adsorbate-free Ni(111) surface, ordered monolayer of the thiol C18H38S (R-SH → RS* + ½ H2, R = octadecyl), surface density 4.81 molecules per nm², 1 in each cell by rev-vdW-DF2 (remark: this kind of calculation missed its lab check; such changes were mostly too negative) => coating-induced work function change -1.88 eV
bare TiO2(110) in the rutile structure, ordered monolayer of the carboxylic acid C8H8O2 (R-COOH → RCOO* + H*, R = benzyl, H* on a surface anion), surface density 2.61 molecules per nm², 1 in each cell by r²SCAN+rVV10 on rev-vdW-DF2 geometries (remark: this kind of calculation missed its lab check; sensitive to the slab's thickness; such changes were mostly too negative) => vacuum level shift ΔE_vac on coating, excluding band bending -1.79 eV
bare SnO2(110) in the rutile structure, ordered monolayer of the amine C10H6F17N (R-NH2 → RNH2*, R = 1H,1H,2H,2H-perfluorodecyl), surface density 1.86 molecules per nm², 2 in each cell by BEEF-vdW on rev-vdW-DF2 geometries (remark: this kind of calculation missed its lab check; sensitive to the slab's thickness; such changes were mostly too negative) => vacuum level shift ΔE_vac on coating, excluding band bending -1.29 eV